DFT results

NbSSe (P3m1) | GFN1-xTB (tight binding) | cell volume per atom: 16.2 A^3/atom